First-principles data

At the LAK on r2SCAN geometries level, a Ga atom (bonded to 4 O; 2.37 Å from the defect) at interstitial H (charge -1; as a hydroxyl; nearest metals Ga at 2.4 Å, Ga at 2.5 Å, Ga at 2.7 Å, In at 2.8 Å and Ga at 2.9 Å) in amorphous InGaZnO4 (remark: such values missed their lab check; a learned potential made the glass; it may ionize in a larger cell; metals trap two of the electrons, and in HSE06 such forms are almost never as stable as charge +1) shows a NQCC C_Q for Ga-71 of 16.3 MHz.

According to LAK on r2SCAN geometries, a Ga atom (bonded to 4 O and 1 H; to 5 O without the defect; 1.89 Å from the defect) at an O vacancy holding one H (charge -1; as H on metal; the missing O was bonded to 1 In and 2 Ga; nearest metals Ga at 1.8 Å, Ga at 2.0 Å, Ga at 2.8 Å, In at 3.0 Å and Zn at 3.3 Å) in amorphous In-Ga-Zn-O (In:Ga:Zn = 1:3:2) (remark: such values missed their lab check; a learned potential made the glass; metals trap two of the electrons, and in HSE06 such forms are almost never as stable as charge +1; includes a lasting rearrangement of the glass) has a NQCC C_Q for Ga-71 of 42.1 MHz.

At the LAK on r2SCAN geometries level, a Ga atom (bonded to 4 O; 3.89 Å from the defect) at an O vacancy holding one H (charge -1; as H on metal; the missing O was bonded to 3 Ga; nearest metals Ga at 1.7 Å, Ga at 1.8 Å, Ga at 2.5 Å, Ga at 3.0 Å and Ga at 3.7 Å) in amorphous Ga2O3 (remark: such values missed their lab check; a learned potential made the glass; metals trap two of the electrons, and in HSE06 such forms are almost never as stable as charge +1) shows a NQCC C_Q for Ga-71 of -20.8 MHz.